1. MgYAl4 (P-3m1): HSEsol theoretical bandgap energy 0.00 eV
2. Fe2Ir(100) surface (C2/m), t_film = 12.5 Å: r2SCAN theoretical bandgap energy 0.00 eV
3. HfTaAu(100) surface (P4/nmm), t_film = 8.6 Å: HSE06 theoretical bandgap energy 0.00 eV
4. LiAuH2(11-20) surface (R-3m), t_film = 4.7 Å: HSE06 theoretical bandgap energy 2.44 eV
5. Cu2HgGeTe2S2 (Pmn21): HSE06 theoretical bandgap energy 0.41 eV
6. Pt5NiGe3 (Amm2): TASK theoretical bandgap energy 0.00 eV
7. CuAu-type CuInS2: PBEsol theoretical bandgap energy 0.00 eV; vs lab value: CuInS2 (tetragonal, I-42d): band gap = 1.5 eV (direct)
8. Pb3O4 (Pbam): HSE06 theoretical bandgap energy 2.04 eV; vs lab value: Pb3O4 (P42/mbc): band gap = 2.1 eV (n-type)
9. Y2Sb (I4/mmm), (100) surface, 6.6 Å film: HSE06 theoretical bandgap energy 0.00 eV
10. CoNiB2 (Amm2): r2SCAN theoretical bandgap energy 0.00 eV
11. Hf2RePt (Cmmm): BEEF-vdW theoretical bandgap energy 0.00 eV
12. Ge6TeSe5(010) surface (Cm), t_film = 11.9 Å: LAK theoretical bandgap energy 1.04 eV